Computed values

Within rev-vdW-DF2, SiH3SiH2SiH2 adsorbate on CoSi2(111), Si-terminated (remark: this method missed its lab check; a pose with a barely broken bond is lower; some starts fell apart, so it may be short-lived) is found to have a ΔE_form (ref. SiH4(g) and H2(g)) of -1.04 eV.
CHCHC adsorbed on Rh(111) precovered with 3.0 I per nm² (1.01 nm² cell) was studied in RPBE//rev-vdW-DF2 (remark: the same calculation in rev-vdW-DF2 missed its lab check on clean surfaces), where its ΔE_form (ref. CH4(g) and H2(g)) equals 4.43 eV and its change in E_ads with respect to the pristine surface (positive = less strongly bound) equals 0.19 eV.
V_O near the a-Al2O3/a-In3GaZn2O8 interface (6.7 Å into the amorphous In3GaZn2O8 from interface 2, at a site bonded to 4 In, Fermi level at the VBM of amorphous In3GaZn2O8, against O2 molecules) was studied in DFT-r2SCAN (remark: one site in one model; the defect moves or rebonds away from this site; not converged with the cell's size; a lower structure may be missing; not checked against measurements), where its formation energy of the +2 charge state equals -0.97 eV.
Within HISS, F on O's site in amorphous Ga-Zn oxide (Ga:Zn = 1:2) (at an O site originally bonded to Zn at 1.95 Å, Zn at 1.97 Å, Zn at 2.00 Å, Zn at 2.02 Å, Fermi level at the conduction band minimum, against ½F2 and ½O2) (remark: a learned potential made the glass; not checked against measurements; one site in one model) is found to have an energy required to form the defect in charge state +1 of -0.31 eV.
CHC adsorbed on Mo(110) precovered with 6.2 O per nm² (1.12 nm² cell) was studied in RPBE//rev-vdW-DF2 (remark: the same calculation in rev-vdW-DF2 missed its lab check on clean surfaces), where its ΔE_form (ref. CH4(g) and H2(g)) equals 2.49 eV and its change in E_ads with respect to the pristine surface (positive = less strongly bound) equals 0.78 eV.
Within DD-PBE0, fluorine substituting for oxygen in amorphous gallium zinc oxide with Ga:Zn = 1:5 (at an O site originally bonded to Ga at 1.80 Å, Zn at 1.89 Å, Zn at 1.98 Å, Fermi level at the conduction band minimum, against ½F2 and ½O2) (remark: a learned potential made the glass; not checked against measurements; one site in one model; the ion has left its site, so it's more like an interstitial near a neutral vacancy) is found to have an energy required to form the defect in charge state -1 of 0.59 eV.
Within optB88-vdW//rev-vdW-DF2, SiH3SiH2 adsorbed on the Si-terminated (10-11) surface of hexagonal MoSi2 (remark: the same calculation in rev-vdW-DF2 missed its lab check; a bond is so stretched that an adsorbate may be little more than its pieces; some starts fell apart, so it may be short-lived) is found to have a ΔE_form (ref. SiH4(g) and H2(g)) of -0.80 eV.
Within optB88-vdW//rev-vdW-DF2, Ta((CH3)3CN)(N(CH3)2) adsorbed on Al-terminated Al3Ta(110) (remark: the same calculation in rev-vdW-DF2 missed its lab check) is found to have a formation energy ΔE_f with respect to solid tantalum and gaseous CH4, NH3 and H2 of 2.69 eV.